Calculated properties

When LiPdF$_3$ in No. 161 is calculated with BEEF-vdW, the net magnetic moment is 0.00 μB per atom.
We ran r2SCAN meta-GGA on HfCo6Ga6 in Immm and found that its net magnetic moment is 0.00 μB per atom.
We ran r2SCAN meta-GGA on CrB-type vanadium monoboride in No. 63 and found that its net magnetic moment is 0.00 μB per atom.
We ran r2SCAN meta-GGA on LiRh$_2$O$_4$ spinel and found that its net magnetic moment is 0.14 μB per atom.
We ran r2SCAN meta-GGA on tin tungstate in No. 5 and found that its net magnetic moment is 0.00 μB per atom.
When CuFe(CN)$_3$ in No. 2 is calculated with r2SCAN meta-GGA, the net magnetic moment is 0.00 μB per atom.
When LiNi$_2$RhO$_6$ in No. 8 is calculated with r2SCAN meta-GGA, the net magnetic moment is 0.00 μB per atom.
We ran r2SCAN meta-GGA on Ti$_3$SbH in No. 194 and found that its net magnetic moment is 0.42 μB per atom.
We ran r2SCAN+U on NaMn$_3$O$_6$ in No. 63 and found that its net magnetic moment is 0.00 μB per atom.
When antiperovskite Dy$_3$AlC is calculated with r2SCAN+rVV10 (remark: 4f moments left out), the net magnetic moment is 0.00 μB per atom.
We ran r2SCAN meta-GGA on SrAgGe in No. 155 and found that its net magnetic moment is 0.00 μB per atom.
We ran DFT (PBE) on lutetium oxyselenide in No. 164 and found that its net magnetic moment is 0.00 μB per atom.
When KInTe$_2$ in No. 140 is calculated with DFT (PBE), the net magnetic moment is 0.00 μB per atom.
We ran r2SCAN+U+rVV10 on Cs$_2$MnTiBr$_6$ in No. 123 and found that its net magnetic moment is 0.00 μB per atom.
When NbFeCo in No. 63 is calculated with r2SCAN meta-GGA, the net magnetic moment is 1.46 μB per atom.
When Tl$_3$BiSe$_4$ in No. 217 is calculated with r2SCAN+rVV10, the net magnetic moment is 0.00 μB per atom.
We ran r2SCAN+U+rVV10 on Mn$_3$W$_2$Cl$_{12}$ in No. 12 and found that its net magnetic moment is 0.88 μB per atom.
When manganese(II) hydroxide in No. 19 is calculated with r2SCAN+rVV10, the net magnetic moment is 0.00 μB per atom.
When LiFe$_3$O$_6$ in No. 146 is calculated with r2SCAN meta-GGA, the net magnetic moment is 0.00 μB per atom.
When Mg1 O6 Ra2 U1 in R-3m, rhombohedral is calculated with r2SCAN meta-GGA, the net magnetic moment is 0.00 μB per atom.
When MgFe$_2$F$_6$ in No. 1 is calculated with r2SCAN+U, the net magnetic moment is 0.44 μB per atom.
We ran HSE06 hybrid DFT on AgCd$_2$GaO$_4$ in No. 121 and found that its net magnetic moment is 0.00 μB per atom.
We ran r2SCAN meta-GGA on HfTi$_4$Nb$_2$Ga$_2$ in No. 139 and found that its net magnetic moment is 0.00 μB per atom.
When CsSnAs in No. 12 is calculated with r2SCAN+rVV10, the net magnetic moment is 0.00 μB per atom.